We ran DFT-HSE06 on N on O's site next to interstitial Cu in alpha-Al2O3 (space group R-3c) (charge -1, spin 1/2, about C1 symmetry) (remark: this charge is never the stable one) and found that its net spin on all the Al atoms is 0.30 electrons, its net spin on all the Cu atoms is 0.24 electrons, its net spin on all the N atoms is 0.01 electrons and its net spin on all the O atoms is 0.46 electrons. We ran r2SCAN on HSE06 geometries on Al-site Be adjacent to a missing N atom in aluminum nitride (q = +1, S = 1/2, approximate Cs symmetry) and found that its net spin on all the Al atoms is 0.67 electrons, its net spin on all the Be atoms is 0.05 electrons and its net spin on all the N atoms is 0.29 electrons. We ran DD-PBE0 on HSE06 geometries on Hf-site Al adjacent to a H interstitial in ordered Hf0.5Zr0.5O2 (space group Pc) (polar orthorhombic phase, alternating Hf/Zr (001) layers, charge state +1, S = 1/2, approximately C1 symmetry) (remark: a lower, rearranged state exists) and found that its net spin on all the Al atoms is -0.01 electrons, its net spin on all the H atoms is 0.01 electrons, its net spin on all the Hf atoms is -0.02 electrons, its net spin on all the O atoms is 1.03 electrons and its net spin on all the Zr atoms is -0.01 electrons. When Al on Zr's site next to Ge on Zr's site in monoclinic ZrO2 (space group P21/c) (charge 0, spin 1/2, about C1 symmetry) is calculated with DFT-HSE06 (remark: a lower, rearranged state exists), the net spin on all the Al atoms is -0.01 electrons, the net spin on all the Ge atoms is -0.01 electrons, the net spin on all the O atoms is 1.02 electrons and the net spin on all the Zr atoms is -0.01 electrons.